Computed values

According to PBEsol, S2SeSr6Te3 in C2 has a formation energy per atom of -1.91 eV per atom. At the HSE06 level, Cl6SnZn in R-3 shows a min. optical phonon freq. at Γ (imag. as negative) of 53.19 cm-1.